First-principles data

[DFT-r2SCAN] SrPd2As2 (strontium palladium arsenide) (P4/mmm): E_form = -0.8 eV/atom
[DFT-r2SCAN] NaBeCrSe3 (sodium beryllium chromium selenide) (Cmcm): mean atoms-in-molecules (AIM) charge on Na = 0.88 e, mean atoms-in-molecules (AIM) charge on Be = 1.63 e, mean atoms-in-molecules (AIM) charge on Cr = 1.29 e, mean atoms-in-molecules (AIM) charge on Se = -1.27 e